First-principles data

| Compound | Symmetry | Theory | Remark | Result |
|---|---|---|---|---|
| Cs2ZrF6 | P-3m1 | r2SCAN meta-GGA | - | static k value 7.5 |
| Mg4Al | No. 71 | DFT (PBEsol) | - | formation energy from the elements 0.02 eV/atom |
| HfNbC | No. 160 | r2SCAN meta-GGA | - | atomic volume 15.2 Å³ per atom |
| CdSnS3 | R-3 | rVV10 | - | isotropic shear modulus μ (Hill approximation) 12.80 GPa; Young's modulus (Voigt–Reuss–Hill average) 35.90 GPa; elastic constant C11 107.2 GPa; elastic constant C12 61.39 GPa; elastic constant C13 36.95 GPa; elastic constant C33 80.06 GPa |
| Li2Zn2AsP | No. 8 | DFT (PBEsol) | - | atomic volume 15.5 Å³ per atom |
| AuMnO2 | No. 12 | r2SCAN meta-GGA | not the ground state; without LO-TO splitting | maximum zone-center phonon frequency (no LO-TO splitting) 638 cm⁻¹ |
| ScHfSb | No. 129 | HSE06 hybrid DFT | - | formation energy from the elements -0.77 eV/atom |
| FeRhCu4 | No. 38 | HSE06 hybrid DFT | - | formation energy from the elements 0.01 eV/atom |
| Ti2IrAg | No. 123 | r2SCAN meta-GGA | - | atomic volume 15.8 Å³ per atom |
| 1T-HfSe2 | P-3m1 | HSE06+D3 | - | lowest zone-centre optic mode frequency (negative when imaginary) 105.2 cm⁻¹ |
| ZnAlPS | No. 160 | PET-OMAD-S (machine-learned potential) | - | elastic constant C44 35.64 GPa; VRH Poisson's ratio 0.283; isotropic aggregate V_P 6.341 km/s; transverse wave speed c_T in a polycrystalline solid 3.488 km/s; Debye temperature from elastic wave velocities 427.6 K |
| PtCuGa | No. 194 | HSE06 hybrid DFT | - | D(E) averaged from about 0.2 eV below to about 0.2 eV above E_F 0.236 states/eV per atom |